When B₄UW (Pbam) is calculated with DFT-r2SCAN (remark: the magnetic order is undecided), the largest atomic moment is 1.58 μB, the magnetisation is 0.35 T and the size of the spin polarisation at Fermi level is 20 %.
We ran DFT-r2SCAN on LaMoNaNbO₆ (P2₁) and found that its energy of formation is -2.80 eV/atom.
When F₉MgPd₂Rb₃ (P4/mmm) is calculated with DFT-r2SCAN, the energy of formation is -2.60 eV/atom.
When CK₄O₅ (P-1) is calculated with DFT-PBEsol, the energy of formation is -1.52 eV/atom.
We ran r²SCAN+U on Ca4NiO5 (C2/m) (remark: the magnetic order is undecided) and found that its net moment is 0.20 μB/atom.
When Ni₃P₃Sr (Pm-3n) is calculated with DFT-r2SCAN, the volume is 16.8 Å³/atom.
We ran DFT-r2SCAN on La₂Mn₂O₁₁Ti₂ (Cm) and found that its largest atomic moment is 2.44 μB, its magnetisation is 0.00 T and its lead of parallel spins over the best other order is -2 meV per magnetic atom.
When GaRbSe₂ (C2/c) is calculated with DFT-r2SCAN, the energy of formation is -1.15 eV/atom.
When CsAgS (Cmcm) is calculated with DFT-PBE, the net moment is 0.00 μB/atom.
We ran DFT-r2SCAN on F₆PRb (Pa-3) and found that its calculated band gap is 8.67 eV.
When hexagonal FeInO₃ (P6₃/mmc) is calculated with PBEsol+DMFT at 600 K, the magnetic ions' share of the states at the poorer edge of that gap is 0.0 %.
We ran DFT-r2SCAN on Cu3Au-type Au₃Li and found that its calculated band gap is 0.00 eV.